When fluorite-type SrCl2 is calculated with BLYP (remark: without LO-TO splitting), the top zone-centre optical mode is 166 1/cm.